Simulation summary

Crystal; Symmetry; System; Theory; Remark; Result; observed
CoPtW2P4; P-3m1; -; DFT (PBEsol); -; atomic volume 13.8 A^3/atom; -
monoclinic Al₃InGa₂As₂P₄; C2; -; PET-OMAD-S (machine-learned potential); -; ΔHf -0.40 eV per atom; -
CrNi5; Cmmm; -; MACE-MPA-0 (machine-learned potential); -; atomic volume 11.1 A^3/atom; -
orthorhombic TaPt₂Cu; Pmmm; -; HSE06 hybrid DFT; -; ΔHf -0.62 eV per atom; -
trigonal CsPbTlCl₆; P312; (112̄0) plane strained biaxially by +2%, remaining dimensions unchanged; r2SCAN meta-GGA; -; "mean electronic dielectric constant ε∞ 2.776; isotropically averaged refractive index n(λ → ∞) 1.666"; -
ZrNbSn; I4/mmm; -; HSE06 hybrid DFT; -; DOS within ~0.2 eV of EF 0.430 states/eV per atom; -
orthorhombic V₄WRu; Cmmm; (001) plane strained biaxially by -3%, remaining dimensions unchanged; PET-MAD-S 1.6 (machine-learned potential); -; "energy relative to the unstrained structure 32.18 meV/atom; avg. in-plane stress (+ = tension) -13.23 GPa"; -
orthorhombic AgCuHfSe₃; Cmcm; cell parameters taken from InCuHfSe₃; HSE06 hybrid DFT; -; calculated VBM–CBM gap 0.79 eV; -
monoclinic SnZn₄Te₂Se₃; Cm; -; r2SCAN meta-GGA; -; ΔHf -0.57 eV per atom; -
monoclinic Mn₃ZnS₂Te₂; Pm; shear strain of +2.4% between the [001] and [010] directions; HSE06 hybrid DFT; -; "largest atomic spin magnetic moment 4.526 μ_B; energy relative to the unstrained structure 0.582 meV/atom; τ_shear 0.292 GPa"; -
cubic Ba₂ZnWSe₆; Fm3̄m; -; PET-MAD-S 1.6 (machine-learned potential); -; atomic volume 26.0 A^3/atom; -
monoclinic Cd₂Hg₂SeS₃; C2; -; WC; doubtful: it includes the strain energy of another functional's geometry; ΔHf -0.40 eV per atom; -
orthorhombic CuSbSe; Pmn2₁; -; PET-OMat-S (machine-learned potential); -; softest optical mode frequency at q = 0 (negative if unstable) 61.99 cm^-1; -
zinc telluride; -; shear strain of +3% between the [001] and [110] directions; HSE06 hybrid DFT; -; calculated VBM–CBM gap 2.14 eV; unstrained ZnTe (F-43m): band gap 2.28 eV (298 K)
trigonal Re₃Se₄Te₂; P3̄m1; -; HSE06 hybrid DFT; -; net magnetization 0.69 Bohr magnetons per atom; -
Hg2Mg2Se3Te; P-4m2; +1.6% biaxial strain in the (100) plane; r2SCAN meta-GGA; without LO-TO splitting; highest Γ-point phonon frequency 291 cm^-1; -